Ga₂S₃ (I4₁md), zinc-on-gallium substitution (ZnGa), on 1 of 16 sublattice sites; PBEsol+D3 (remark: doubtful: it includes the strain energy of another functional's geometry); ΔE_sub 1.4 eV
Nb₃Ir (Pm3̄n), manganese-on-niobium substitution (MnNb), on 1 of 24 sublattice sites; PET-OMat-S (machine-learned potential); ΔE_sub 0.8 eV
Zr5AgSn3 (P63/mcm), Al substituting for Ag, 1 in 4; DFT (r2SCAN); ΔE_sub -1.0 eV
Ga6PAs2Sb3 (P1), Si substituting for Sb (site 3 of 3), 1 in 6; hybrid DFT (HSE06) (remark: doubtful: it includes the strain energy of another functional's geometry); ΔE_sub 0.9 eV